Within LAK + Landauer transport, the Σ5 (110)/(7-10)[001] asymmetric tilt grain boundary in bcc W (remark: the same calculation in r2SCAN missed its lab check) is found to have a Sharvin-corrected specific resistance of 1.94 fΩ m², a mean electron reflection probability for incidence from the (110) grain of 56.5 %, a mean electron reflection probability for incidence from the (71̄0) grain of 61.2 % and a Landauer conductance divided by cross-sectional area of 0.3031 ×10¹⁵ S/m².
Within PBEsol + Landauer transport, the Σ19 (532)[-111] symmetric tilt grain boundary in fcc Ir (remark: the same calculation in r2SCAN missed its lab check) is found to have a Sharvin-corrected specific resistance of 0.621 fΩ m², a mean reflection coefficient for electrons of 55.6 % and a Landauer conductance divided by cross-sectional area of 0.8948 ×10¹⁵ S/m².